formula & symmetry & functional & result \\
\hline
MnAg$_2$Sn & Fm$\bar{3}$m & DFT-LDA & near-Fermi-level density of states (DOS, window half-width ≈ 0.2 eV) 0.366 states/eV per atom; average v$_F$ 6.531 10⁵ m/s; spin polarisation near the Fermi level -38.11 %; largest atomic spin magnetic moment 3.678 Bohr magnetons \\
face-centered cubic Pd & - & DFT-LDA & near-Fermi-level density of states (DOS, window half-width ≈ 0.2 eV) 2.054 states/eV per atom; average v$_F$ 3.068 10⁵ m/s \\